First-principles data

| crystal | case | functional | remark | result |
|---|---|---|---|---|
| bare Cu(111) | ordered monolayer of the phosphonic acid C12H24F3O3P (R-PO(OH)2 → RPO3H* + ½ H2, R = 12,12,12-trifluorododecyl) | optB88-vdW on rev-vdW-DF2 geometries | not checked against measurements; a small difference, which magnifies errors | reaction energy per added molecule (on going from 3.04 to 3.64 per nm², negative if favourable) -3.2 eV; reaction energy per added molecule (on going from 3.64 to 4.55 per nm², negative if favourable) -3.1 eV |
| Si(100)-(2×1) with two Cl per dimer, one on each dimer atom | inhibitor layer of butanethiol (bound by BuSH + Cl* → C4H9S* + HCl), 1.18 nm² surface unit cell | rev-vdW-DF2//r²SCAN+rVV10 | r2SCAN+rVV10 missed its lab check on layers' densities and losses; this layer may not form | reaction energy per added molecule (from 5.1 to 5.9 per nm²) 0.50 eV |
| clean W(110) surface | inhibitor layer of phenol (bound by phenol → C6H5O* + ½ H2), 1.48 nm² surface unit cell | r²SCAN+rVV10 | this method missed its lab check on layers' densities and losses | reaction energy per added molecule (from 0 to 0.7 per nm²) -3.42 eV; reaction energy per added molecule (from 0.7 to 1.3 per nm²) -3.50 eV; reaction energy per added molecule (from 1.3 to 2 per nm²) -3.64 eV; reaction energy per added molecule (from 2 to 2.7 per nm²) -1.72 eV; reaction energy per added molecule (from 2.7 to 3.4 per nm²) -1.12 eV |
| unmodified TiN (100) surface | ordered monolayer of the carboxylic acid C3H6O2 (R-COOH → RCOO* + ½ H2, R = ethyl) | BEEF-vdW on rev-vdW-DF2 geometries | not checked against measurements; a small difference, which magnifies errors | reaction energy per added molecule (on going from 3.20 to 3.74 per nm², negative if favourable) -2.2 eV; reaction energy per added molecule (on going from 3.74 to 4.48 per nm², negative if favourable) -2.2 eV |
| bare Ru(0001) surface | ordered monolayer of the alcohol C12H26O (R-OH → RO* + ½ H2, R = dodecyl) | BEEF-vdW on rev-vdW-DF2 geometries | not checked against measurements; a small difference, which magnifies errors | reaction energy per added molecule (on going from 3.97 to 4.54 per nm², negative if favourable) -0.2 eV; reaction energy per added molecule (on going from 4.54 to 5.29 per nm², negative if favourable) -2.2 eV |
| bare α-Al2O3(0001) slab | ordered monolayer of the amine C4H11N (R-NH2 → RNH2*, R = butyl) | optB88-vdW on rev-vdW-DF2 geometries | not checked against measurements; a small difference, which magnifies errors | reaction energy per added molecule (on going from 2.56 to 3.41 per nm², negative if favourable) -1.7 eV; reaction energy per added molecule (on going from 3.41 to 5.11 per nm², negative if favourable) -1.4 eV |
| bare Mo(110) surface | ordered monolayer of the carboxylic acid C5H10O2 (R-COOH → RCOO* + ½ H2, R = butyl) | rev-vdW-DF2 | not checked against measurements; a small difference, which magnifies errors; at one density or more, a carboxylate has bent over, and binds through its carbon too | reaction energy per added molecule (on going from 3.58 to 4.09 per nm², negative if favourable) -2.1 eV; reaction energy per added molecule (on going from 4.09 to 4.77 per nm², negative if favourable) -2.4 eV |
| amorphous Si3N4 with 4.3×10¹⁴ cm⁻² NH2 and 4.3×10¹⁴ cm⁻² NH | inhibitor layer of butanoic acid (bound by nPrCOOH + NH2* → C4H7O2* + NH3), 1.16 nm² surface unit cell | ωB97M-V//r²SCAN+rVV10 | r2SCAN+rVV10 missed its lab check on layers' densities and losses; one patch of a glass that a learned potential made; the slab has a lower form | reaction energy per added molecule (from 0 to 0.9 per nm²) -0.96 eV; reaction energy per added molecule (from 0.9 to 1.7 per nm²) -0.76 eV; reaction energy per added molecule (from 1.7 to 2.6 per nm²) -0.74 eV; reaction energy per added molecule (from 2.6 to 3.4 per nm²) -0.56 eV; reaction energy per added molecule (from 3.4 to 4.3 per nm²) -0.68 eV |
| bare monoclinic HfO2(-111) substrate | ordered monolayer of the sulfonic acid C10H5F17O3S (R-SO3H → RSO3* + H*, R = 1H,1H,2H,2H-perfluorodecyl, H* on a surface anion) | rev-vdW-DF2 | not checked against measurements; a small difference, which magnifies errors | reaction energy per added molecule (on going from 2.29 to 3.44 per nm², negative if favourable) -2.8 eV |
| α-cristobalite SiO2(101) with 4.9 single silanols per nm² | ordered monolayer of the silanetriol C12H25F3O3Si (O-H* + R-Si(OH)3 → O-Si(OH)2R* + H2O, R = 12,12,12-trifluorododecyl) | r²SCAN+rVV10 on rev-vdW-DF2 geometries | not checked against measurements; the silanes aren't cross-linked; a small difference, which magnifies errors | reaction energy per added molecule (on going from 2.45 to 4.90 per nm², negative if favourable) -1.7 eV |
| clean Co(0001) surface | inhibitor layer of 3-hexyne (bound by hexyne → C6H9* + ½ H2), 1.47 nm² surface unit cell | optB88-vdW//r²SCAN+rVV10 | r2SCAN+rVV10 missed its lab check on layers' densities and losses | reaction energy per added molecule (from 0 to 0.7 per nm²) -2.21 eV; reaction energy per added molecule (from 0.7 to 1.4 per nm²) -2.23 eV; reaction energy per added molecule (from 1.4 to 2 per nm²) -2.28 eV; reaction energy per added molecule (from 2 to 2.7 per nm²) -1.81 eV; reaction energy per added molecule (from 2.7 to 3.4 per nm²) -0.50 eV; reaction energy per added molecule (from 3.4 to 4.1 per nm²) 0.59 eV |
| bare monoclinic WO3(001) substrate | ordered monolayer of the phosphonic acid C6H7O3P (R-PO(OH)2 → RPO3H* + H*, R = phenyl, H* on a surface anion) | BEEF-vdW on rev-vdW-DF2 geometries | not checked against measurements; a small difference, which magnifies errors; at one density or more, protons moved, so the layer isn't quite the equation's product | reaction energy per added molecule (on going from 1.84 to 3.69 per nm², negative if favourable) -1.4 eV |